Q: What does r2SCAN with half a core hole give for an O atom (neighbours Ga at 1.75 Å (which has 4 O), Ga at 1.76 Å (4 O); 1.56 Å from the defect) at an O vacancy (charge +2; the missing O was bonded to 2 Ga; nearest metals Ga at 2.7 Å, Ga at 2.7 Å, Ga at 2.9 Å, Ga at 2.9 Å and Ga at 3.4 Å) in indium gallium oxide (amorphous, 1 In per 5 Ga) (remark: such values missed their lab check; a learned potential made the glass; includes a lasting rearrangement of the glass)?
A: The O K-edge NEXAFS onset shift referenced to the same atom without the defect is -1.28 eV and the O K-edge NEXAFS centroid shift referenced to the same atom without the defect is -0.43 eV.